Calculated properties

tetragonal Y4Zn4AlPb intermetallic (P4/m, No. 83)
functional: r2SCAN+SOC
remark: doubtful: it includes the strain energy of another functional's geometry
enthalpy of mixing ΔH_mix from the P4/mbm end members Y2Zn2Pb and Y2Zn2Al: -15.82 meV/atom